According to hybrid DFT (HSE06), ZnSnSeTe (space group Pm) has an atomic volume of 31.0 Å3/atom.